a 3-atom Ag cluster on Rh(111), lowest form found, unreacted with the surface; r2SCAN+rVV10 (remark: this method missed its lab check; the slab's magnetism may be an artefact); binding energy per atom against isolated adatoms (positive if bound): 0.18 eV; energy to detach one atom as an isolated adatom: 0.36 eV; energy per atom relative to the bulk metal: 0.13 eV; binding energy per atom against free atoms (positive if bound): 3.04 eV